Simulation summary

Compound; Space group; System; Method; Remark; Result
sapphire (Al₂O₃); -; F_O–C_O pair, charge +1, spin 1, about C1 symmetry, nucleus: Al with 4 O at 1.80 to 1.91 Å, 1 F at 1.97 Å and 1 C at 2.09 Å, 2.09 Å from the atom with the most spin; DD-PBE0 on HSE06 geometries; "the ground state is unsure; the isotropic part lacks core polarization"; "a_iso(²⁷Al) 44.7 MHz; ²⁷Al dipolar hyperfine coupling b (A_∥ = a_iso + 2b) 7.42 MHz"
amorphous oxide of In and Ga in the atomic ratio 3:1; -; "nearest metal to an H on metal at an O vacancy holding one H (charge -1; with two electrons trapped on metals)"; r2SCAN ΔSCF; "not checked against measurements; a learned potential made the glass; most sites may ionize in a larger cell; some sites aren't minima in HSE06; most sites are probably less stable than at charge +1"; site-to-site variation (1σ) in the In 3d core-level shift across the 7 sites where the atom in question is In 0.36 eV
amorphous In-Ga-Zn-O (In:Ga:Zn = 1:2:1); -; "O atom (bonded to 2 In and 2 Ga; 3.06 Å from the defect) at interstitial H (charge +1; as a hydroxyl; nearest metals Ga at 2.5 Å, Ga at 2.5 Å, Zn at 2.9 Å, In at 3.0 Å and In at 4.0 Å)"; LAK on r2SCAN geometries; "such values missed their lab check; a learned potential made the glass; includes a lasting rearrangement of the glass"; ¹⁷O quadrupolar coupling constant C_Q -2.64 MHz
a Ga dangling bond (backed by three N) near the interface of SiO2 on the polar faces of GaN; -; 0.7 Å into the GaN from interface 1, the Ga face, (0001), of GaN against SiO2, total charge 0, reaction: among the atoms of Ga-H + H2O, a step that breaks Ga-H and O-H and forms Ga-O, Ga-H and H-H; r2SCAN + harmonic transition-state theory; "one path at one site in one model; a more direct path may be much lower; only H's modes are counted, with one too many at the saddle; no tunnelling; not checked against measurements"; "hydrogen/deuterium rate ratio of the forward reaction at 125 °C 1.6; hydrogen/deuterium rate ratio of the forward reaction at 400 °C 1.2"
a free-standing (101) film of 5 cation layers cut from tetragonal (P42/nmc) Hf0.5Zr0.5O2; -; indexed on a 3.6 × 3.6 × 5.2 Å cell, Hf and Zr in alternate planes, with 1 HCl taken up on each face per 45 Å² cell; LDA on r2SCAN+rVV10 geometries; "not checked against measurements; the bare film is only metastable"; integral adsorption energy per HCl, starting from the uncovered film (negative for exothermic uptake) -2.214 eV
initially clean anatase TiO₂(001) after adsorption of 5.5 HF/nm²; -; reaction HF(g) → HF(surface, split or whole), 1.28 nm² surface cell; r2SCAN+rVV10; "not checked against measurements; a rebuilt layer, which a real surface needn't reach; the starting surface has a lower form"; "ΔE_r averaged over coverage from 0 to this value -1.85 eV; avg. reaction energy, initial coverage 3.1 nm⁻², final coverage as stated -1.29 eV"
monoclinic HfO₂; -; Sc_Hf–Nb_Hf pair, charge -1, spin 1/2, about C1 symmetry, nucleus: Nb with 7 O at 1.96 to 2.28 Å, part of the defect and with the most spin; r2SCAN on HSE06 geometries; "transition-metal guests' couplings missed their lab check; the orbital term is left out, and may be large; in a test radical the isotropic part was over 25% off the all-electron value"; anisotropic hyperfine constant b of ⁹³Nb (A∥ = a + 2b) 103 MHz
interface diffusion of C along the Cu(111)‖3C-SiC(111) coincidence interface (Si-terminated 3C-SiC); -; 13:9 coincidence cell, rotation angle 13.9°, SiC strained by -1.4% and -1.4%; GGA-PBEsol; "the same calculation in r2SCAN missed its lab check; an idealized interface"; "relative energy of substitutional C, referenced to the most stable C state there 0.35 eV; relative stability of the C interstitial (energy above the lowest-energy C state there) 0.00 eV"
an O vacancy with added F near the interface of SiO2 on 4H-SiC(11-20); -; 0.6 Å into the amorphous SiO2 from interface 1; HSE; "one site in one model; not checked against measurements"; "detachment energy of fluorine as a free atom, with the charge state staying at +1 6.05 eV; detachment energy of fluorine as a free atom, with the charge state staying at 0 3.28 eV; binding energy relative to an isolated F atom (positive if bound) with the Fermi level at the 4H-SiC valence band maximum 6.05 eV; energy cost of removing the bound F as a free atom with E_F at mid-gap of 4H-SiC 4.61 eV; BE w.r.t. free F atom (positive = bound, E_F at 4H-SiC CB edge) 4.52 eV"
Zn_Al defect near the interface between amorphous Al₂O₃ and the amorphous InGaZnO₄ beneath it; -; 0.4 Å into the amorphous Al2O3 from interface 2, at a site bonded to 4 O, Fermi level at the VBM of amorphous InGaZnO4, against hcp Zn and fcc Al; HSE; "one site in one model; a hybrid's energy for a metal is a doubtful reference; not checked against measurements"; "ΔH_f (q = +1) 4.76 eV; ΔH_f (q = -1) 7.16 eV"
amorphous Ga₂O₃ (a-Ga₂O₃); -; "O vacancy holding one H (charge 0; as H on metal; the missing O was bonded to 3 Ga; nearest metals Ga at 1.5 Å, Ga at 2.0 Å, Ga at 3.0 Å, Ga at 3.2 Å and Ga at 3.3 Å)"; HSE06 on r2SCAN geometries; "not checked against measurements; a learned potential made the glass; this form is never the stable one in HSE06"; "second-moment width √M_2 of the full In, Ga and H ESR hyperfine envelope 93.4 mT; rms width of the whole ESR spectrum from In, Ga and H hyperfine coupling with the dominant nucleus omitted 43.7 mT; spin delocalization (participation ratio, fraction of the ~180-atom cell) 0.037"
heavily Si-doped α-Ga₂O₃ (R-3c), [Si] = 6.5×10²⁰ cm⁻³ (1.56% of Ga sites); -; neutral dopants in a periodic supercell, undoped r2SCAN lattice parameters, without SOC; TASK on r2SCAN geometries; not checked against measurements; free-electron density normalized to the dopant density (n/N_dop) 1
reaction cyclo[CCCH2CCHCHCHCH]* → CH2CCHCHCHCHCC* on Al/Cu-terminated θ-CuAl2(101); -; -; harmonic transition-state theory on RPBE//rev-vdW-DF2; -; "log10 of the forward rate constant in s⁻¹ at 200 °C 3.1; log10 of the forward rate constant in s⁻¹ at 300 °C 5.1; log10 of the forward rate constant in s⁻¹ at 400 °C 6.5; log10 k_r (s⁻¹) for the reverse reaction at 300 °C 8.3"
InGaZnO₄; P2/m, No. 10; N_O–N_O pair, Ga and Zn ordered in rows, charge +2, spin 1, on the O site with 2 Ga and 2 Zn at a mean 1.99 Å and the O site with 3 In and 1 Zn at a mean 2.12 Å, about C1 symmetry, nucleus: N with 1 N at 1.29 Å, 1 Ga at 2.00 Å and 2 Zn at 2.08 to 2.19 Å, part of the defect, 1.29 Å from the atom with the most spin; r2SCAN on HSE06 geometries; "the ground state is unsure; in a test radical the isotropic part was over 25% off the all-electron value"; "isotropic ¹⁴N hfcc 22.2 MHz; ¹⁴N anisotropic hyperfine constant b (A∥ = a + 2b) -9.16 MHz"
H2O adsorbed on Rh(100); -; -; optB88-vdW//rev-vdW-DF2; the same calculation in rev-vdW-DF2 missed its lab check; surface binding energy of the adsorbate, E_b (negative if bound) -0.53 eV
clean wurtzite ZnO(101̄0) slab; -; ordered monolayer of the phosphonic acid C11H25O4P (R-PO(OH)2 → RPO3H* + H*, R = 11-hydroxyundecyl, H* on a surface anion), coverage 3.98 molecules nm⁻², 2 per surface cell; optB88-vdW on rev-vdW-DF2 geometries; "this kind of calculation missed its lab check; such changes were mostly too negative; a proton has passed between the heads, so the equation gives their average form"; WF shift vs. uncoated substrate (flat-band vacuum-level step) 0.78 eV
CH₂CH₂I on Ru(0001) with 1.9 preadsorbed MeCp ligands per nm²; -; surface cell area 1.59 nm²; rev-vdW-DF2; "this method missed its lab check on clean surfaces; an adsorbed state may be short-lived"; formation energy relative to CH₄(g), HI(g) and H₂(g) 0.76 eV
amorphous In-Ga-Zn-O (In:Ga:Zn = 2:3:1); -; "O atom (neighbours Zn at 1.98 Å (which has 5 O), In at 2.14 Å (6 O), In at 2.22 Å (4 O), In at 2.35 Å (6 O); 3.53 Å from the defect) at an O vacancy (charge 0; the missing O was bonded to 1 In, 1 Ga and 1 Zn; nearest metals In at 1.8 Å, Ga at 2.0 Å, Zn at 2.2 Å, In at 3.3 Å and In at 3.5 Å)"; LAK on r2SCAN geometries; "such values missed their lab check; a learned potential made the glass; includes a lasting rearrangement of the glass"; "¹⁷O quadrupolar coupling constant C_Q -1.74 MHz; quadrupolar asymmetry parameter η_Q 0.23"
siloxane-terminated α-quartz SiO₂(0001); -; "band of the rock of CH3 bonded to C (mixed with the C-C stretch of CH3 bonded to C; the higher in wavenumber of 2 such; 4 modes per cell) at the reacting site after the step Hf(NEtMe)4 → Hf(NEtMe)3* + NEtMe*, cell area 1.4 nm²"; r2SCAN+rVV10; "not checked against measurements; the product may have lower forms"; IR intensity per cell with the field normal to the surface 3.9 km/mol
monoclinic ZrO₂(1̄11) hydroxylated to 4.5 bridged OH groups/nm²; -; "surface Zr atom (bonded to 6 O, and to F of the adsorbate; 1.5 Å below the adsorbate-free surface's top heavy atom) beside intact adsorbed ClF3, θ = 0.75 nm⁻²"; PBEsol ΔSCF on r2SCAN+rVV10 geometries; "its lab check passed, but had no case like this; its calibration, in a metal, may not carry over; at best metastable, as a reacted form is lower; less sure for a transition metal in a compound"; Zr 3d5/2 binding energy (referenced to the vacuum level of the adsorbate-free surface, calibrated to one measured line) 185.75 eV
elementary step *CH₃CH₂OH → *CH₃CHOH + *H on Ir(111) in the presence of 1.9 adsorbed MeCp per nm²; -; surface cell area 1.61 nm²; optB88-vdW//rev-vdW-DF2; "the same calculation in rev-vdW-DF2 missed its lab check on clean surfaces' barriers; it binds differently on the clean surface; the clean surface's cell may differ in width"; coverage-induced shift of the transition-state energy from its clean-surface value, both relative to the gas phase 0.08 eV
hexagonal GeO₂; -; Se_O center; r2SCAN with HSE06 band edges; the host's gap may be too narrow; "(0/+1) level relative to the valence band maximum 2.16 eV; (0/+1) level's depth below the conduction band minimum 3.32 eV"
ordered In₀.₅Al₀.₅P; P4̄m2, No. 115; Fe_Al center; HSE; "less sure for a partly filled d or f shell; this method missed its lab check"; "(−1/0) level relative to the valence band maximum 0.74 eV; (−1/0) level's depth below the conduction band minimum 1.53 eV"
Si2N2O; Cmc21; Al on Si's site next to Al on Si's site, charge -1, spin 1/2, about C1 symmetry, nucleus: Si with 1 O at 1.63 Å and 3 N at 1.71 to 1.73 Å, 4.33 Å from the atom with the most spin; HSE; -; "N↑ − N↓ in the atom's Voronoi cell 0.002 electrons; atomic s spin population ρ_s (PAW sphere) 0.001 electrons; p contribution to the site's PAW-sphere spin magnetisation 0.001 electrons; atomic d spin population ρ_d (PAW sphere) 0.001 electrons"
reaction CoCp(CO)2* → CoCp(CO)* + CO* on Si-terminated CoSi2(111) precovered with 8.1 Cl per nm²; -; surface cell area 1.49 nm²; harmonic transition-state theory on RPBE//rev-vdW-DF2; "the surface itself rearranges; may be too fast, as any rise to the separated fragments isn't counted; the reactant is unbound in this method, so this means little"; "log10 of the forward rate constant in s⁻¹ at 200 °C -5.3; log10 of the forward rate constant in s⁻¹ at 300 °C -2.0; log10 of the forward rate constant in s⁻¹ at 400 °C 0.2"
W/o-Hf₀.₅Zr₀.₅O₂/W stack in short circuit ((001)-oriented Pca2_1 film, (110)-oriented metal); -; 8 cation planes thick, ordered alloy, bcc W strained to fit the film, single domain, polarization counted from cubic fluorite, with Ga in place of all the outermost cations and 1/2 O removed for each outermost cation at its top interface, polarized away from the top interface; r2SCAN+rVV10; "not checked against measurements; an interface reacted"; P_⊥(mid-film)/P_⊥(bulk) 84 %
Ta(CH₃)NCl₂* → Ta(CH₃)Cl₂* + N* on ε-TaN(101̄1) (N-terminated); -; -; rev-vdW-DF2; this method puts whole depositions too far uphill; reaction energy for separately adsorbed reactants and products 0.78 eV
amorphous oxide of Ga and Zn in the atomic ratio 1:5; -; "Zn atom (bonded to 4 O; to 5 O without the defect; 3.01 Å from the defect) at an O vacancy (charge 0; the missing O was bonded to 4 Zn; nearest metals Zn at 1.5 Å, Zn at 1.7 Å, Zn at 2.4 Å, Zn at 2.9 Å and Zn at 3.0 Å)"; r²SCAN; "not checked against measurements; a learned potential made the glass; includes a lasting rearrangement of the glass; with the core hole its sign may differ"; "initial-state Zn 1s core-level binding energy shift relative to the Zn average in the defect-free film 0.15 eV; initial-state chemical shift of the Zn 1s XPS binding energy from the same atom's defect-free value 0.19 eV"
MgO; Fm3̄m, No. 225; N_O center, total magnetic moment 0 μB for q = +3 and 1 μB for q = +2; HISS; "it has rearranged away from the named sites; one charge is never the lowest (negative U)"; "mass-weighted atomic displacement between the relaxed +3 and +2 charge states 5.15 amu^½ Å; maximum displacement of any atom between the q = +3 and q = +2 geometries 0.86 Å"
reaction HCOOH* → HCO* + OH* on Mo(321) precovered with 2.4 (Cp) per nm²; -; surface cell area 1.67 nm²; optB88-vdW//rev-vdW-DF2; "the same calculation in rev-vdW-DF2 missed its lab check on clean surfaces' barriers; the layer rearranges into a lower form than its reference; the layer has a lower arrangement that the search missed"; activation energy of the reverse reaction from the separately adsorbed products 1.67 eV
homogeneous gas-phase protolytic reaction between SnCl₄ and HBr producing SnBrCl₃ and HCl; -; -; transition-state theory with Eckart tunneling on ωB97M-V//ωB97X-D3(BJ); this method missed its lab check on rates; "log10 of the per-collision reaction probability at 100 °C in the high-pressure limit -13.9; log10 of the per-collision reaction probability at 200 °C in the high-pressure limit -11.7; log10 of the per-collision reaction probability at 300 °C in the high-pressure limit -10.2; log10 of the per-collision reaction probability at 400 °C in the high-pressure limit -9.2"
zinc-blende Si₀.₅Ge₀.₅; F4̄3m, No. 216; Ag_Si center, chemically ordered alloy, total spin moment of 2 μ_B in the -1 charge state and 1 μ_B in the -2 charge state; HISS; "the spin is unsure; such values missed their lab check"; "E(q = -1, R_eq of q = -2) − E(q = -1, R_eq of q = -1) 0.12 eV; Huang–Rhys factor in charge state -1, starting from the geometry of charge state -2 8.0; effective phonon frequency ħΩ for charge state -1 in the -1/-2 configuration coordinate diagram 16 meV; E(q = -2, R_eq of q = -1) − E(q = -2, R_eq of q = -2) 0.13 eV; Huang–Rhys factor in charge state -2, starting from the geometry of charge state -1 7.9; effective phonon frequency ħΩ for charge state -2 in the -1/-2 configuration coordinate diagram 16 meV"